Simulation summary

O3 adsorbed on fluorinated MgO(111), with 13.1 bridging F per nm², coverage 1.09 per nm², intact
functional: r2SCAN+rVV10
surface preparation energy (distortion to the adsorption geometry): 0.00 eV
ΔE_def of the adsorbate: 0.00 eV
interaction energy of adsorbate and substrate frozen in their adsorbed geometries: -0.18 eV
nonlocal vdW term of the adsorption energy: -0.11 eV
zero-point vibrational energy difference upon adsorption: 0.02 eV
top harmonic vibrational wavenumber of the adsorbate: 1241 cm-1

NiSi2 [Fm-3m], vacancy-mediated migration of Ru, substitutional on the Ni site, paired with a Ni vacancy, chemical potentials limited by the elemental phases or spontaneous vacancy formation, competing compounds neglected
functional: DFT-r2SCAN
remark: this method missed its lab check; an upper bound; diffusion in real samples may be far faster
activation energy of diffusion with equilibrium vacancies, Ni-rich: 6.00 eV
activation energy of diffusion with equilibrium vacancies, Si-rich: 5.67 eV

pristine Cu2O(111) surface, reaction Cu* + NbCl5(g) → [1 Nb in Cu's place, with 4 Cl adsorbed]* + CuCl(g) at a top Cu atom (originally bonded to 1 O), surface area of 1.24 nm² per cell
functional: RPBE//r2SCAN+rVV10
remark: not checked against measurements; a state may be metastable; another spin state is close in energy; its electronic state is in doubt
conversion-step reaction energy (negative = exothermic): -1.45 eV

baddeleyite-type HfO2, N-N pair (N_O–N_O), first O site 3-coordinate by Hf, mean 2.08 Å, second O site 3-coordinate by Hf, mean 2.08 Å, spin-only moments 1 μB (charge +3) and 2 μB (charge +2), charge +2 in a higher-lying local minimum
functional: DD-r2SCAN
remark: it has rearranged away from the named sites; such values missed their lab check
PL FWHM (0 K, electron capture, initial charge +3): 0.55 eV

amorphous phase of WO3, for a set of 3 structural models, each with 108 atoms
functional: r2SCAN on r2SCAN+rVV10 geometries
remark: a learned potential made the glass; its cells are open ones, with large voids
computed median separation of the highest occupied and lowest unoccupied states at Γ, including tail states: 2.69 eV

silicon oxidation by aqueous HOCl in the cluster approximation (Si-Si bond of Si(SiH3)(OH)2-SiH3), etchant conc. 1 M, single-step oxidation, 3 added explicit H₂O
functional: LC-ωPBE-D3(BJ)/SMD//B3LYP-D4
remark: this method missed its lab check; the change with temperature is unreliable; only the oxidant's O transfer was searched, and its Cl transfer may be much faster
base-10 logarithm of the per-bond Eyring rate in s⁻¹ at 80 °C and an etchant concentration of 1 mol L⁻¹: -0.1

gaseous ZnH(CF3), name: hydrido(trifluoromethyl)zinc
functional: G0W0@ωB97X-D3(BJ)//ωB97X-D3(BJ)
remark: not checked against measurements
IE of occupied level 8, numbered from the top with degenerate levels merged: 19.3 eV
IE of occupied level 9, numbered from the top with degenerate levels merged: 19.5 eV
IE of occupied level 10, numbered from the top with degenerate levels merged: 22.9 eV
IE of occupied level 11, numbered from the top with degenerate levels merged: 37.5 eV
IE of occupied level 12, numbered from the top with degenerate levels merged: 40.0 eV

isolated-molecule (gas-phase) reaction Ti(CH3CH(CH3)O)4 + N2H4 → Ti(CH3CH(CH3)O)3(NH2NH) + CH3CH(CH3)OH
functional: PBE0-D3(BJ)//ωB97X-D3(BJ)
remark: the same calculation in ωB97M-V missed its lab check on transition metals' reaction enthalpies
molar reaction enthalpy ΔrH at T = 298 K: 45.1 kJ/mol

reconstructed F-terminated a-SiO2 surface, one impact of a neutral 25 eV Kr atom, perpendicular incidence, target point 0.1 Å from the highest Si, line 0.89 Å from F lying 0.8 Å above the top and 0.10 Å from Si lying 0.4 Å below the top, substrate at 0 K
functional: RPBE on r2SCAN geometries
remark: not checked against measurements; one trajectory, not a mean; a learned potential made the glass
lasting change in total energy on going from the undisturbed target and free incident particle to the relaxed target plus any departed particles at rest: 5.89 eV

indium gallium oxide (amorphous, 1 In per 1 Ga), H atom (neighbours In at 1.89 Å (which has 4 O), In at 1.99 Å (5 O); nearest O at 2.59 and 2.83 Å) at an O vacancy holding one H (charge 0; as H on metal; the missing O was bonded to 2 In and 1 Ga; nearest metals Ga at 2.0 Å, In at 2.0 Å, In at 2.1 Å, In at 3.7 Å and Ga at 3.7 Å)
functional: HSE06 on r2SCAN geometries
remark: not checked against measurements; a learned potential made the glass; it may ionize in a larger cell; this form is never the stable one in HSE06
¹H Fermi contact hyperfine coupling: 113 MHz
A_min(¹H) (hyperfine principal value of smallest magnitude): 109 MHz
A_mid(¹H) (hyperfine principal value of intermediate magnitude): 110 MHz
¹H hyperfine coupling tensor principal component (largest in magnitude): 121 MHz

diamond (C), vacancy-vacancy pair (V_C–V_C), net spin moment: 0 μB for charge +2, 1 μB for charge +1
functional: DFT-HSE06
trap level Et − Ev (2+/1+): 0.29 eV
trap depth Ec − Et (2+/1+): 5.00 eV

Si-I, Ga-Se pair (Ga_Si–Se_Si), charge 0, spin 1/2, about C3v symmetry, nucleus: Si with 4 Si at 2.36 Å, 5.84 Å from the atom with the most spin, mean of 3 alike
functional: DFT-HSE06
remark: probably depends on the cell's size
Voronoi spin population of the atom: 0.004 electrons
PAW-sphere s spin population of the atom: 0.002 electrons
integrated p spin density inside the atomic PAW sphere: 0.001 electrons

H-saturated 4H-SiC(000-1) (one H on each topmost C) after 1.0 O/nm² of adsorption, surface area of 0.98 nm² per cell
functional: r2SCAN+rVV10
remark: a rebuilt layer, which a real surface needn't reach; on the hexagonally stacked one of this polytype's two terraces; this method missed its lab check on level shifts
energy of the highest occupied electronic state in the slab's upper half, with the vacuum level at zero: -4.05 eV
local LUMO energy in the slab's upper half (vacuum level as zero): -1.60 eV

ClF3 adsorbed on the (0001) face of β-Si3N4 carrying 6.0 × 10¹⁴ cm⁻² OH and 6.0 × 10¹⁴ cm⁻² NH, intact molecule, surface coverage 0.67 nm^-2
functional: r2SCAN+rVV10
remark: not checked against measurements; the surface is metastable, as it has a lower form; at best metastable, as a reacted form is lower in r2SCAN+rVV10
ΔE_ads (negative means binding): -0.63 eV

RhSi [P213], interstitial Cl (Cl_i)
functional: r2SCAN + defect scattering theory
remark: not checked against measurements; only the initial slope, as a whole at.% may add far less; may not be converged with the cell's size; less reliable, as a host atom has left its site; another form may be the real one
Δρ0/c in the dilute limit: 632 μΩ cm per at.%

gas-phase reaction SiBr3I + HI → SiBr2I2 + HBr
functional: ωB97M-V//ωB97X-D3(BJ)
molar reaction enthalpy ΔrH at T = 298 K: 12.1 kJ/mol
reaction Gibbs energy ΔrG at 100 °C and 1 bar: 11.4 kJ/mol
reaction Gibbs energy ΔrG at 200 °C and 1 bar: 11.4 kJ/mol
reaction Gibbs energy ΔrG at 300 °C and 1 bar: 11.4 kJ/mol
reaction Gibbs energy ΔrG at 400 °C and 1 bar: 11.4 kJ/mol

a Ge dangling bond (backed by two Ge and one Si) near the interface of SiO2 on relaxed Si0.25Ge0.75(001), 0.5 Å into the Si0.25Ge0.75 from interface 2, total charge 0, reaction: Ge-H → bare Ge + H in a nearby bond
functional: DFT-r2SCAN
remark: one path at one site in one model; more than one step, with one saddle converged; the same calculation in HSE06 missed its lab check
ETS − EIS: 2.04 eV
reverse barrier: 0.71 eV

wurtzite AlN [P63mc], Al-site Cr (Cr_Al), net spin moment: 2 μB for charge +1, 3 μB for charge 0
functional: HISS
remark: such values missed their lab check
vertical transition energy for radiative electron capture, initial charge state +1: 3.02 eV
vertical electron photoionization energy of the defect in charge state 0: 4.99 eV
classical (Franck-Condon) emission energy for radiative hole capture at charge 0: 1.63 eV
vertical absorption energy for exciting a valence band electron to the defect at charge +1: 3.60 eV

RhCl(CO)2 + HBr → RhHBrCl(CO)2 (gas phase, oxidative addition)
functional: PW6B95-D3(BJ)//ωB97X-D3(BJ)
remark: the same calculation in ωB97M-V missed its lab check on activation energies
activation enthalpy ΔH‡ at 298 K for the singlet pathway from isolated reactants: -33.4 kJ/mol

amorphous InGaZnO4, one Kr atom, at one cell's lowest site, centred 2.12 Å from the nearest atom of the undisturbed glass, closest contact Kr to Zn 2.74 Å
functional: r2SCAN on r2SCAN+rVV10 geometries
remark: not checked against measurements; a learned potential made the glass; bonds of the glass change
insertion energy (from the gas phase, negative when bound): 1.44 eV

amorphous In-Ga oxide (In:Ga = 1:2), Ga atom (bonded to 5 O; 3.21 Å from the defect) at interstitial H (charge -1; as H on metal; nearest metals In at 1.9 Å, In at 2.0 Å, Ga at 3.2 Å, Ga at 3.2 Å and In at 3.5 Å)
functional: HSE06 on r2SCAN geometries
remark: such values missed their lab check; a learned potential made the glass; usually not the lowest form at this charge; includes a lasting rearrangement of the glass
NQCC C_Q for Ga-71: 9.4 MHz

hydroxyl-covered anatase TiO2(001) with a terminal OH density of 4.7 × 10¹⁴ cm⁻², Si atom (bonded to 3 H and N; one of 2 alike) of intact adsorbed trisilylamine, adsorbate coverage of 0.78 per nm²
functional: r2SCAN on r2SCAN+rVV10 geometries
remark: the real surface's full reconstruction is left out
Bader effective charge of silicon in the ground state: 2.73 e
net Bader charge of the core-ionized silicon atom, core-hole charge included: 2.02 e
change in adsorbate Bader electron population from the ground state to the core-hole state (overestimates electron transfer): 0.17
CLS_max − CLS_min for Si 2p3/2 over like atoms (initial state): 0.07 eV

amorphous In-Zn oxide (In:Zn = 1:3), O atom (neighbours Zn at 1.94 Å (which has 3 O), Zn at 2.01 Å (4 O), Zn at 2.02 Å (4 O), Zn at 2.15 Å (4 O); 1.52 Å from the defect) at an O vacancy (charge +2; the missing O was bonded to 4 Zn; nearest metals Zn at 1.8 Å, Zn at 1.9 Å, Zn at 2.0 Å, Zn at 2.1 Å and Zn at 3.0 Å)
functional: HSE06 on r2SCAN geometries
remark: such values missed their lab check; a learned potential made the glass
C_Q (e²qQ/h) of ¹⁷O: 2.16 MHz
electric field gradient asymmetry parameter: 0.34

bare α-Al2O3(0001), O atom (bonded to C and Ti, and to Al of the surface; one of 3 alike) of intact adsorbed Ti(OMe)4, coverage 0.73 per nm²
functional: PBEsol ΔSCF on r2SCAN+rVV10 geometries
remark: its lab check passed, but had no case like this
O 1s binding energy (referenced to the vacuum level of the adsorbate-free surface, calibrated to one measured line): 537.58 eV
O 1s CLS relative to the substrate component: 2.12 eV

Ta2C [P-3m1], Ta-site Ir (Ir_Ta)
functional: DFT-r2SCAN
remark: not checked against measurements
dissolution energy of Ir with elemental bulk Ir and Ta as reference states: 2.03 eV

a Ge vacancy near the interface of pseudomorphic Si on Si0.75Ge0.25(001), 7.5 Å into the Si0.75Ge0.25 from interface 1, at a site bonded to 2 Ge + 2 Si
functional: DFT-HSE06
remark: one site in one model; shallow levels aren't counted; a nearby site is lower; a lower state of another sort isn't counted; includes a wider rearrangement of the stack
stable charge state q at EF = EV (Si0.75Ge0.25): 1 e
thermodynamically stable charge state at EF = E_CBM in Si0.75Ge0.25: -2 e

indium gallium oxide (amorphous, 2 In per 1 Ga), O atom (bonded to 1 In and 2 Ga; 2.80 Å from the defect) at an O vacancy (charge +2; the missing O was bonded to 3 In and 1 Ga; nearest metals In at 2.3 Å, Ga at 2.4 Å, In at 2.5 Å, In at 3.2 Å and Ga at 3.5 Å)
functional: LAK on r2SCAN geometries
remark: such values missed their lab check; a learned potential made the glass
C_Q (e²qQ/h) of ¹⁷O: 4.11 MHz

bare W(110) surface, band of the symmetric W-C stretch of C bonded to O and three W (one mode per cell) at the reacting site after the step Mo(CO)6 → Mo(CO)5* + CO*, in-plane cell area of 1.1 nm²
functional: DFT-PBEsol
remark: not checked against measurements; the product may have lower forms
integrated IR absorption intensity per cell, polarised along the surface normal: 0.1 km/mol

H-covered In0.5Ga0.5P(001)-2×2, band of the bend of PH bonded to Ga, In and P (the lower in wavenumber of 2 such; one mode per cell) at the reacting site before the step Zn(CH3)2(g) + H* → ZnCH3* + CH4(g) (at a surface P atom; with one H on each dimer), 1.3 nm² cell
functional: r2SCAN+rVV10
remark: not checked against measurements
integrated IR absorption intensity per cell, polarised along the surface normal: 0.0 km/mol

rutile GeO2 [P42/mnm], W on Ge's site, charge +1, 1 unpaired electron, no free-carrier scattering, 1e20 defects/cm³
functional: r2SCAN + T-matrix and Boltzmann transport
remark: this method missed its lab check on dopants that give free carriers; the defect's scattering is probably a little low; leaves out scattering by the defect's spin or reorientation
avg. phonon-defect relaxation rate 1/τ_def (f = 1.5 THz): 0.63 ns⁻¹
avg. phonon-defect relaxation rate 1/τ_def (f = 2 THz): 2.4 ns⁻¹
avg. phonon-defect relaxation rate 1/τ_def (f = 3 THz): 35 ns⁻¹
avg. phonon-defect relaxation rate 1/τ_def (f = 4 THz): 150 ns⁻¹
avg. phonon-defect relaxation rate 1/τ_def (f = 6 THz): 56 ns⁻¹
avg. phonon-defect relaxation rate 1/τ_def (f = 8 THz): 42 ns⁻¹

P3̅m1 HfS2 with Nb at 3.1×10²⁰ cm⁻³ on 2.08% of Hf sites, bulk layered crystal, periodic array of neutral dopants, at the undoped r2SCAN+rVV10 lattice, site symmetry 2/m, no spin-orbit coupling
functional: TASK on r2SCAN+rVV10 geometries
remark: not checked against measurements; another form is close in energy, and other methods may prefer it
computed mean energy of the second-lowest majority-spin in-gap impurity band relative to the VBM: 1.54 eV
computed bottom of the second-lowest majority-spin impurity band in the gap above the valence band edge: 1.44 eV
computed upper edge of the second-lowest majority-spin in-gap impurity band relative to the VBM: 1.61 eV
filling of the second-lowest majority-spin impurity band in the gap: 0.0 %
localisation on Nb of the next-to-lowest majority-spin impurity band in the gap: 62 %
percentage of the second-lowest-energy majority-spin dopant-induced gap band residing on atoms next to niobium: 15 %

h-BN [P63/mmc], C-H pair (C_B–H_i), at the measured lattice, charge +1, spin 1/2, about C3v symmetry, nucleus: B with 3 N at 1.44 to 1.47 Å, 2.37 Å from the atom with the most spin, mean of 3 alike
functional: DFT-HSE06
remark: this charge is never the stable one
e²qQ/h for ¹¹B: 3.69 MHz
asymmetry parameter η: 0.18
Voronoi spin population of the atom: 0.003 electrons